Q: What does HSE06 give for GdSbTe3 in #160?
A: The calculated E_gap is 1.10 eV.

Task: estimate the HSE06 result for Cr2CuO8W in #65.
Answer: calculated E_gap 0.07 eV